With PET-MAD-S 1.6 (machine-learned potential), we obtain for Sc6Sb5Te (C2/m) (remark: without LO-TO splitting) a highest-frequency Γ mode without LO–TO splitting of 214 cm-1. With DFT-PBEsol, we obtain for Ga2ZrHf (I41md) (remark: without LO-TO splitting) a highest-frequency Γ mode without LO–TO splitting of 258 cm-1.